{"compound": "gas-phase dissociative ionization e⁻ + AcOtBu → OtBu + CH3CO⁺ + 2 e⁻", "system": "parent molecule: tert-butyl acetate", "method": "B2GP-PLYP-D3(BJ)//ωB97X-D3(BJ)", "remark": "this method's mean absolute error is over its lab check's limit", "thermochemical threshold Eth(0 K) [eV]": 11.09}
{"compound": "formation of the SiH⁺/F⁻ ion pair in electron collisions with free SiHF molecules", "method": "ωB97M-V//ωB97X-D3(BJ)", "remark": "not checked against measurements", "thermochemical threshold Eth(0 K) [eV]": 10.61}
{"compound": "gas-phase dissociative ionization e⁻ + Rh(hfac)(CO)2 → Rh(CO)2 + hfac⁺ (rearranged) + 2 e⁻", "system": "hfac: hexafluoroacetylacetonato", "method": "B2GP-PLYP-D3(BJ)//ωB97X-D3(BJ)", "remark": "not checked against measurements", "thermochemical threshold Eth(0 K) [eV]": 14.59}
{"compound": "the gas-phase dissociative ionization e⁻ + NbEtF4 → NbEtF3 + F⁺ + 2 e⁻", "method": "B2GP-PLYP-D3(BJ)//ωB97X-D3(BJ)", "remark": "not checked against measurements", "thermochemical threshold Eth(0 K) [eV]": 22.75}
{"compound": "the gas-phase dissociative ionization e⁻ + HtBu-amd → CH3C(NH)NC(CH3)3 + tBu⁺ + 2 e⁻", "system": "parent molecule: N,N'-di-tert-butylacetamidine", "method": "r2SCAN-D4//ωB97X-D3(BJ)", "thermochemical threshold Eth(0 K) [eV]": 9.65}
{"compound": "the gas-phase dissociative electron attachment e⁻ + Sb(SH) → Sb + SH⁻", "method": "CCSD(T)//ωB97X-D3(BJ)", "remark": "not checked against measurements", "thermochemical threshold Eth(0 K) [eV]": -0.01}
{"compound": "dissociative electron attachment to gas-phase FSO₃H yielding SO₂(OH)⁻ + F", "system": "parent molecule: fluorosulfonic acid", "method": "ωB97M-V//ωB97X-D3(BJ)", "remark": "not checked against measurements", "thermochemical threshold Eth(0 K) [eV]": 1.29}
{"compound": "gas-phase ion-pair formation e⁻ + Co(acac)2 → Co(acac)⁺ + acac⁻ + e⁻", "system": "acac: acetylacetonato", "method": "PBE0-D3(BJ)//ωB97X-D3(BJ)", "remark": "not checked against measurements", "thermochemical threshold Eth(0 K) [eV]": 8.37}
{"compound": "gas-phase ion-pair formation e⁻ + ScCl2(NEtMe) → ScCl(NEtMe)⁺ + Cl⁻ + e⁻", "method": "ωB97M-V//ωB97X-D3(BJ)", "remark": "not checked against measurements", "thermochemical threshold Eth(0 K) [eV]": 7.49}
{"compound": "the gas-phase ion-pair formation e⁻ + TiH2F → TiHF⁺ + H⁻ + e⁻", "method": "PBE0-D3(BJ)//ωB97X-D3(BJ)", "remark": "not checked against measurements", "thermochemical threshold Eth(0 K) [eV]": 9.62}
{"compound": "gas-phase ion-pair formation e⁻ + AlH2(nBu) → AlH2⁻ + nBu⁺ (rearranged) + e⁻", "method": "PBE0-D3(BJ)//ωB97X-D3(BJ)", "remark": "not checked against measurements", "thermochemical threshold Eth(0 K) [eV]": 9.22}
{"compound": "gas-phase dissociative electron attachment e⁻ + OSiMe3 → Si(O)Me2⁻ + CH3", "system": "parent molecule: trimethylsiloxyl radical", "method": "ωB97M-V//ωB97X-D3(BJ)", "remark": "not checked against measurements", "thermochemical threshold Eth(0 K) [eV]": 0.87}